Formula & Symmetry & Case & Method & Result \\
\hline
Cu2 Hg1 Se4 Si1 & Pmn2₁ & Sb incorporated on the Hg sublattice, sublattice concentration 1/4 & r²SCAN & unit-cell edge length a 8.262 angstrom; lattice constant b 6.694 angstrom; lattice parameter c 6.590 angstrom; avg. dopant–NN distance (4 neighbors) 2.855 angstrom; volumetric strain based on volume per atom 1.111 % \\
As2 Ca1 Co2 & Cmme & Sr incorporated on the Ca sublattice, sublattice concentration 1/6 & PBEsol & unit-cell edge length a 5.747 angstrom; lattice constant b 5.753 angstrom; lattice parameter c 9.379 angstrom; avg. dopant–NN distance (18 neighbors) 3.166 angstrom; volumetric strain based on volume per atom 1.032 % \\
Al1 Ca2 Ga3 Zn4 & C222 & - & r²SCAN & unit-cell edge length a 5.842 angstrom; lattice constant b 5.856 angstrom; lattice parameter c 10.97 angstrom \\
YSi3 & I4/mmm & - & r²SCAN & unit-cell edge length a 7.215 angstrom; lattice parameter c 10.86 angstrom \\